compound, symmetry, theory, result
Rh2ZnGa, "P4/mmm, No. 123", r²SCAN, B_0 206 GPa
Cs3Ac3PuO8, "R-3m, No. 166", HSE06, theoretical minimum vertical gap between the valence and conduction bands 3.24 eV